First-principles data

## rhombohedral W₂Co₃Ir [R-3m, rhombohedral]
DFT-PBEsol results
remark: doubtful: the cell and its end members may not have kept one structure
ΔH_mix relative to WCo₂ (Fd-3m) and WIr₂ (Fd-3m): -71.52 meV/atom